Simulation summary

At the MACE-MPA-0 (machine-learned potential) level, TiSiO₄ in P-6m2 shows a lowest Γ-point phonon frequency excluding acoustic modes (imaginary reported as negative) of -63.73 cm^-1.